Simulation summary

When an ordered monolayer of the phosphonic acid C11H26NO3P (R-PO(OH)2 → RPO3H* + H*, R = 11-aminoundecyl, H* on a surface anion) on unpassivated (10-10) face of wurtzite ZnO is calculated with rev-vdW-DF2 (remark: this kind of calculation missed its lab check; at one density or more, a proton has passed between the heads, so the equation gives their average form; at one density or more, protons moved, so the layer isn't quite the equation's product), the packing density with the lowest energy per molecule (out of 2.39, 2.98 and 3.98) is 2.98 molecules/nm².